| formula | case | functional | F–Si–I angle [°] |
|---|---|---|---|
| gaseous SiF2BrI | name: bromodifluoroiodosilane | ωB97X-D3(BJ) | 110 |
| gaseous SiF2BrI⁺ | doublet, cation of: bromodifluoroiodosilane | ωB97X-D3(BJ) | 111 |